Q: What does r²SCAN+rVV10 give for a zero-bias MIM junction of FE Hf<sub>0.5</sub>Zr<sub>0.5</sub>O<sub>2</sub>(001) (Pca2_1) with Mo(110) on both sides (film of 8 cation layers, cation-ordered alloy, lattice-matched bcc Mo, sharp interfaces and a single domain, cubic fluorite as the P = 0 reference, upward polarization, one extra H atom between bottom-counted cation planes 1 and 2, areal density (1/79) Å⁻², no net charge in the cell, plane numbering starting at the interface P points away from) (remark: not checked against measurements)?
A: The out-of-plane polar cation-anion offset in cation plane 2 is 0.29 Å, the out-of-plane polar cation-anion offset in cation plane 3 is 0.29 Å, the out-of-plane polar cation-anion offset in cation plane 4 is 0.30 Å, the out-of-plane polar cation-anion offset in cation plane 5 is 0.30 Å, the out-of-plane polar cation-anion offset in cation plane 6 is 0.30 Å and the out-of-plane polar cation-anion offset in cation plane 7 is 0.29 Å.

Q: What does r²SCAN+rVV10 give for a zero-bias MIM junction of FE ZrO<sub>2</sub>(001) (Pca2_1) with Mo(110) on both sides (cation-plane thickness 10, bcc molybdenum electrodes strained to the film, idealized abrupt single-domain model, P measured from cubic fluorite, planes counted from the interface P points away from) (remark: not checked against measurements)?
A: The out-of-plane polar cation-anion offset in cation plane 2 is 0.27 Å, the out-of-plane polar cation-anion offset in cation plane 3 is 0.28 Å, the out-of-plane polar cation-anion offset in cation plane 4 is 0.29 Å, the out-of-plane polar cation-anion offset in cation plane 5 is 0.29 Å, the out-of-plane polar cation-anion offset in cation plane 6 is 0.29 Å and the out-of-plane polar cation-anion offset in cation plane 7 is 0.29 Å.

Task: estimate the r²SCAN+rVV10 result for an MFM capacitor at 0 V (ferroelectric: Pca21 Hf<sub>0.5</sub>Zr<sub>0.5</sub>O<sub>2</sub> (111), both electrodes: Pt (111)) (6 cation planes thick, ordered alloy, fcc Pt strained to fit the film, abrupt single-domain model, polarization counted from cubic fluorite, with 1/2 O removed and 1/2 N added for each outermost cation at its top interface, polarized away from the top interface, planes counted from the interface that the polarization points away from) (remark: not checked against measurements).
Answer: out-of-plane polar cation-anion offset in cation plane 2 0.17 Å, out-of-plane polar cation-anion offset in cation plane 3 0.18 Å, out-of-plane polar cation-anion offset in cation plane 4 0.18 Å, out-of-plane polar cation-anion offset in cation plane 5 0.18 Å and out-of-plane polar cation-anion offset in cation plane 6 0.24 Å

Q: What does r²SCAN+rVV10 give for a zero-bias MIM junction of FE ZrO<sub>2</sub>(001) (Pca2_1) with W(110) on both sides (8 cation planes thick, bcc W strained to fit the film, abrupt single-domain model, polarization counted from cubic fluorite, polarized from bottom to top, with one O moved from the film's outermost layer into the electrode at the bottom interface, one per 80 Å², neutral cell, planes counted from the interface that the polarization points away from) (remark: not checked against measurements)?
A: The out-of-plane polar cation-anion offset in cation plane 2 is 0.28 Å, the out-of-plane polar cation-anion offset in cation plane 3 is 0.30 Å, the out-of-plane polar cation-anion offset in cation plane 4 is 0.30 Å, the out-of-plane polar cation-anion offset in cation plane 5 is 0.31 Å, the out-of-plane polar cation-anion offset in cation plane 6 is 0.31 Å and the out-of-plane polar cation-anion offset in cation plane 7 is 0.31 Å.

Q: What does r²SCAN+rVV10 give for an orthorhombic (Pca2_1) HfO<sub>2</sub>(001) ferroelectric capacitor with C-terminated TiC(111) electrodes at zero bias (8 cation planes thick, rock-salt TiC strained to fit the film, single domain, polarization counted from cubic fluorite, planes counted from the interface that the polarization points away from) (remark: not checked against measurements; an electrode reconstructed; an interface reacted)?
A: The out-of-plane polar cation-anion offset in cation plane 2 is 0.32 Å, the out-of-plane polar cation-anion offset in cation plane 3 is 0.35 Å, the out-of-plane polar cation-anion offset in cation plane 4 is 0.34 Å, the out-of-plane polar cation-anion offset in cation plane 5 is 0.35 Å, the out-of-plane polar cation-anion offset in cation plane 6 is 0.35 Å and the out-of-plane polar cation-anion offset in cation plane 7 is 0.35 Å.

Task: estimate the r²SCAN+rVV10 result for a zero-bias MIM junction of FE Hf<sub>0.5</sub>Zr<sub>0.5</sub>O<sub>2</sub>(001) (Pca2_1) with W(110) on both sides (8 cation planes thick, ordered alloy, bcc W strained to fit the film, abrupt single-domain model, polarization counted from cubic fluorite, with Zr in place of all the outermost cations at its top interface, polarized away from the top interface, planes counted from the interface that the polarization points away from) (remark: not checked against measurements).
Answer: out-of-plane polar cation-anion offset in cation plane 2 0.29 Å, out-of-plane polar cation-anion offset in cation plane 3 0.30 Å, out-of-plane polar cation-anion offset in cation plane 4 0.31 Å, out-of-plane polar cation-anion offset in cation plane 5 0.31 Å, out-of-plane polar cation-anion offset in cation plane 6 0.32 Å and out-of-plane polar cation-anion offset in cation plane 7 0.32 Å